{"compound": "*HCOOH → *HCOO + *H over Ir(100)", "method": "rev-vdW-DF2", "O-H distance in the transition state (breaking bond) [Å]": 1.85, "magnitude of the transition state's imaginary frequency (rigid slab) [cm-1]": 92, "net Bader charge on the adsorbate in the transition state [e]": -0.42, "zero-point correction to the forward barrier [eV]": -0.14}
{"compound": "aniline adsorbed on fluorinated α-Al2O3(1-102), with 8.2 terminal F and 8.2 bridging F per nm²", "system": "non-dissociative adsorption, θ = 0.82 nm⁻²", "method": "rev-vdW-DF2//r²SCAN+rVV10", "remark": "not checked against measurements; the surface is metastable, as it has a lower form; a bond of the surface opens", "adsorption energy (negative if bound) [eV]": -2.20}
{"compound": "unsupported 6-cation-layer ZrO₂ (101) slab cleaved from the tetragonal P42/nmc phase", "system": "(hkl) relative to a 3.6 Å × 3.6 Å × 5.2 Å cell, 1 × 2 in-plane supercell, adsorbate-free, 2 Al on Zr sites with 1 V_O per 91 Å² cell, dopants in the slab's central layers", "method": "one-shot HSE06 on r²SCAN+rVV10 orbitals and geometries", "remark": "not checked against measurements; the k-mesh can miss a band edge", "ionisation energy (face with the higher vacuum level) [eV]": 8.07, "ionisation energy (face with the lower vacuum level) [eV]": 7.81, "electron affinity (face with the higher vacuum level) [eV]": 2.63, "electron affinity (face with the lower vacuum level) [eV]": 2.36, "computed band gap (counting any surface states) [eV]": 5.44}
{"compound": "pristine rutile GeO₂(110) after substitution of 2 F for each of 0.9 O/nm²", "system": "simulation cell with a 1.07 nm² cross-section parallel to the surface", "method": "r²SCAN+rVV10", "remark": "sensitive to the slab's thickness", "number of broken back bonds in the cell": 0}